formula  case  functional  Co(3d) character of the hole left by vertical ionisation [%]  F(2p) character of the hole left by vertical ionisation [%]  √⟨r²⟩ of the orbital emptied upon vertical ionization [Å]
gaseous CoF2  name: cobalt difluoride  ωB97M-V//ωB97X-D3(BJ)  91  9  0.8